DFT results

We ran DFT (r2SCAN) on cubic BN (F-43m) doped with Se on 1.56% of the N sites (1.3×10²¹ cm⁻³) (periodic array of neutral dopants, at the undoped r2SCAN lattice) (remark: not checked against measurements) and found that its average relative lattice constant change expected on relaxing the supercell is 0.605 %, its relative change in lattice parameter per unit dopant concentration is 4.55 Å³ and its calculated energy gap change attributable purely to doping-induced lattice strain is -0.024 eV.

When bulk AlN (P63mc) in which oxygen occupies 6.25% of the nitrogen positions (impurity density 3.0×10²¹ cm⁻³) (periodic array of neutral dopants, at the undoped r2SCAN lattice) is calculated with DFT (r2SCAN) (remark: not checked against measurements; rough, as the carriers share unlike valleys), the average relative lattice constant change expected on relaxing the supercell is 0.323 %, the relative c-axis expansion expected on cell optimization is 0.609 %, the lattice strain perpendicular to the c axis upon cell relaxation is 0.180 %, the relative change in lattice parameter per unit dopant concentration is 1.08 Å³ and the calculated energy gap change attributable purely to doping-induced lattice strain is -0.066 eV.

We ran DFT (r2SCAN) on crystalline AlSb (F-43m) containing 6.25 Sn_Al impurities per hundred Al sites (1.1×10²¹ cm⁻³) (periodic array of neutral dopants, at the undoped r2SCAN+rVV10 lattice) (remark: not checked against measurements) and found that its average relative lattice constant change expected on relaxing the supercell is 0.494 %, its relative change in lattice parameter per unit dopant concentration is 4.62 Å³ and its calculated energy gap change attributable purely to doping-induced lattice strain is 0.020 eV.

When Sc-substituted GaAs (F-43m, 1.56% Sc occupancy on the Ga site, 3.4×10²⁰ cm⁻³) (periodic array of neutral dopants, at the undoped r2SCAN lattice) is calculated with DFT (r2SCAN), the average relative lattice constant change expected on relaxing the supercell is 0.141 % and the relative change in lattice parameter per unit dopant concentration is 4.11 Å³.

When bulk Ge (Fd-3m) containing Cd_Ge defects at a site fraction of 1.56% (6.8×10²⁰ cm⁻³) (periodic array of neutral dopants, at the undoped r2SCAN lattice) is calculated with DFT (r2SCAN), the average relative lattice constant change expected on relaxing the supercell is 0.225 % and the relative change in lattice parameter per unit dopant concentration is 3.29 Å³.

We ran DFT (r2SCAN) on Zn2SnO4 (P4122) with Al on 12.5% of the Zn sites (3.1×10²¹ cm⁻³) (periodic array of neutral dopants, site beside 6 O, at the undoped r2SCAN lattice) (remark: not checked against measurements) and found that its average relative lattice constant change expected on relaxing the supercell is -0.029 %, its relative c-axis expansion expected on cell optimization is 0.199 %, its lattice strain perpendicular to the c axis upon cell relaxation is -0.144 %, its relative change in lattice parameter per unit dopant concentration is -0.10 Å³ and its calculated energy gap change attributable purely to doping-induced lattice strain is -0.004 eV.

We ran DFT (r2SCAN) on wurtzite CdS, space group P6₃mc (No. 186), doped with In at 1.39% of the Cd sites (2.8×10^20 cm^-3) (periodic array of neutral dopants, at the undoped r2SCAN+rVV10 lattice) (remark: not checked against measurements) and found that its average relative lattice constant change expected on relaxing the supercell is 0.087 %, its relative c-axis expansion expected on cell optimization is 0.150 %, its lattice strain perpendicular to the c axis upon cell relaxation is 0.055 %, its relative change in lattice parameter per unit dopant concentration is 3.13 Å³ and its calculated energy gap change attributable purely to doping-induced lattice strain is -0.008 eV.

We ran DFT (r2SCAN) on Cl_O-doped α-Ga₂O₃ (R-3c) at 2.08% O-site occupancy (1.3×10^21 cm^-3) (periodic array of neutral dopants, at the undoped r2SCAN lattice) (remark: not checked against measurements) and found that its average relative lattice constant change expected on relaxing the supercell is 0.772 %, its relative c-axis expansion expected on cell optimization is 0.818 %, its lattice strain perpendicular to the c axis upon cell relaxation is 0.749 %, its relative change in lattice parameter per unit dopant concentration is 5.96 Å³ and its calculated energy gap change attributable purely to doping-induced lattice strain is -0.258 eV.

We ran DFT (r2SCAN) on I-substituted ZnTe (F-43m, 3.12% I occupancy on the Te site, 5.6×10²⁰ cm⁻³) (periodic array of neutral dopants, at the undoped r2SCAN+rVV10 lattice) (remark: not checked against measurements; rough, as the carriers share unlike valleys) and found that its average relative lattice constant change expected on relaxing the supercell is 0.333 %, its relative change in lattice parameter per unit dopant concentration is 5.99 Å³ and its calculated energy gap change attributable purely to doping-induced lattice strain is -0.051 eV.

We ran DFT (r2SCAN) on wurtzite CdS, space group P6₃mc (No. 186), doped with Br at 1.39% of the S sites (2.8×10^20 cm^-3) (periodic array of neutral dopants, at the undoped r2SCAN+rVV10 lattice) (remark: not checked against measurements) and found that its average relative lattice constant change expected on relaxing the supercell is 0.187 %, its relative c-axis expansion expected on cell optimization is 0.247 %, its lattice strain perpendicular to the c axis upon cell relaxation is 0.156 %, its relative change in lattice parameter per unit dopant concentration is 6.73 Å³ and its calculated energy gap change attributable purely to doping-induced lattice strain is -0.015 eV.

When anatase TiO₂ (I41/amd) with Sn at 3.12% of the Ti positions and a dopant density of 9.1 × 10²⁰ /cm³ (periodic array of neutral dopants, at the undoped r2SCAN lattice) is calculated with DFT (r2SCAN) (remark: not checked against measurements), the average relative lattice constant change expected on relaxing the supercell is 0.227 %, the relative c-axis expansion expected on cell optimization is 0.446 %, the lattice strain perpendicular to the c axis upon cell relaxation is 0.117 %, the relative change in lattice parameter per unit dopant concentration is 2.48 Å³ and the calculated energy gap change attributable purely to doping-induced lattice strain is 0.005 eV.

When Sn-substituted AlAs (F-43m, 3.12% Sn occupancy on the Al site, 6.8×10²⁰ cm⁻³) (periodic array of neutral dopants, at the undoped r2SCAN lattice) is calculated with DFT (r2SCAN) (remark: not checked against measurements), the average relative lattice constant change expected on relaxing the supercell is 0.231 %, the relative change in lattice parameter per unit dopant concentration is 3.38 Å³ and the calculated energy gap change attributable purely to doping-induced lattice strain is 0.010 eV.

We ran DFT (r2SCAN) on rutile GeO2 (P42/mnm) with Mo on 4.17% of the Ge sites (1.5×10²¹ cm⁻³) (periodic array of neutral dopants, at the undoped r2SCAN lattice) (remark: not checked against measurements) and found that its average relative lattice constant change expected on relaxing the supercell is 0.344 %, its relative c-axis expansion expected on cell optimization is 0.519 %, its lattice strain perpendicular to the c axis upon cell relaxation is 0.257 %, its relative change in lattice parameter per unit dopant concentration is 2.31 Å³ and its calculated energy gap change attributable purely to doping-induced lattice strain is -0.155 eV.

When Bi-substituted InSb (F-43m, 3.12% Bi occupancy on the Sb site, 4.5×10²⁰ cm⁻³) (periodic array of neutral dopants, at the undoped r2SCAN+rVV10 lattice) is calculated with DFT (r2SCAN) (remark: not checked against measurements), the average relative lattice constant change expected on relaxing the supercell is 0.095 %, the relative change in lattice parameter per unit dopant concentration is 2.10 Å³ and the calculated energy gap change attributable purely to doping-induced lattice strain is -0.017 eV.

We ran DFT (r2SCAN) on Be-substituted GaAlAs₂ (P-4m2, 3.12% of Al atoms replaced, dopant density 3.4×10²⁰ cm⁻³) (ordered alloy, periodic array of neutral dopants, at the undoped r2SCAN lattice) (remark: not checked against measurements) and found that its average relative lattice constant change expected on relaxing the supercell is -0.136 %, its relative c-axis expansion expected on cell optimization is -0.121 %, its lattice strain perpendicular to the c axis upon cell relaxation is -0.143 %, its relative change in lattice parameter per unit dopant concentration is -3.96 Å³ and its calculated energy gap change attributable purely to doping-induced lattice strain is 0.013 eV.

We ran DFT (r2SCAN) on bulk AlN (P63mc) in which tin occupies 2.78% of the aluminum positions (impurity density 1.3×10²¹ cm⁻³) (periodic array of neutral dopants, at the undoped r2SCAN lattice) (remark: not checked against measurements) and found that its average relative lattice constant change expected on relaxing the supercell is 0.521 %, its relative c-axis expansion expected on cell optimization is 0.786 %, its lattice strain perpendicular to the c axis upon cell relaxation is 0.389 %, its relative change in lattice parameter per unit dopant concentration is 3.91 Å³ and its calculated energy gap change attributable purely to doping-induced lattice strain is -0.122 eV.